Computed values

Formula; System; Theory; Remark; Mo-Br distance in the transition state (breaking bond) [Å]; Net Bader charge on the adsorbate in the transition state [e]; Zero-point correction to the forward barrier [eV]
dissociation of adsorbed MoO2Br2 into adsorbed MoO2Br and Br on CO-precovered Mo(321) (7.2 CO per nm²); lateral cell area: 1.11 nm²; rev-vdW-DF2; "the saddle has no imaginary mode on a rigid slab; the layer rearranges into a higher form than its reference, and a lower one may exist"; 3.75; -2.06; -0.01